Ni2Si (Pnma), added Pd atom, having taken the site of one Ni, which it pushed off
functional: r2SCAN
Bader charge on Pd: -0.44 e
Pd site moment, m(Pd): 0 μ_B
relaxation volume: 22.8 Å^3
minimum Pd-Si distance: 2.41 Å
minimum Pd-Ni distance: 2.64 Å

interstitial Pd in amorphous HfO₂, charge -1, mean over cells' lowest sites
functional: r2SCAN
remark: a learned potential made the glass; an electronic state is unsure
Bader charge on the Pd atom: -0.37 e
net spin magnetization: 1 μ_B

an extra Pd atom in amorphous Ta4N, relaxed from the largest voids, mean over sites
functional: r2SCAN
remark: a learned potential made the glass
net Bader charge on Pd in the relaxed resting position: -1.38 e
volume assigned to palladium at rest by Bader partitioning of the charge density: 19.0 Å^3
m_Pd at the local minimum: 0 μ_B
nearest-neighbor distance of Pd in the relaxed structure: 2.51 Å

Pd at an Hf site in a-Hf₄₁Si₁₁N₄₈, mean over sites
functional: r2SCAN
remark: a learned potential made the glass
Bader charge on the Pd atom: -0.20 e
volume of the Bader basin of Pd: 18.9 Å^3
magnetic moment of the palladium atom, m(Pd): 0 μ_B
nearest-neighbour distance from Pd: 2.21 Å